Computed values

Li3Ni5O10 (space group P1, triclinic), (0 1 -1) facet | r²SCAN+U | surface energy: 0.66 J m-2